orthorhombic InZn₂Ti₂ (Cmmm, no. 65) by DFT (r2SCAN) → mean Bader atomic volume of titanium 12.7 Å3, mean Bader atomic volume of zinc 16.9 Å3, mean Bader atomic volume of indium 23.5 Å3